Computed values

formula, symmetry, theory, remark, result
Al3Cu7La2, "P2/m, No. 10", DFT-r2SCAN, -, R(450 nm) 51 %; R(550 nm) 49 %; R(633 nm) 56 %; R(650 nm) 59 %
Ge3Zr5, "I4/mcm, No. 140", DFT-r2SCAN, "metallic, and in good metals electrons carry most of the heat", K/μ 1.66; longitudinal wave speed c_L 5.69 km/s; transverse sound velocity 3.29 km/s; average elastic wave velocity v_m 3.65 km/s; Debye temperature 402 K; minimum lattice thermal conductivity κ_min 0.93 W m-1 K-1